PBEsol gives the band of the O-H stretch of OH bonded to Si (3 modes per cell) at the reacting site before the step O-H* + SiPh(OMe)3 → O-SiPh(OMe)2* + MeOH on α-cristobalite SiO$_2$(101) surface with 4.9 single silanol groups per nm² (1.6 nm² cell) (remark: such values missed their lab check in r2SCAN+rVV10) an intensity-weighted harmonic frequency ΣI_iω_i/ΣI_i of 3588 cm^-1.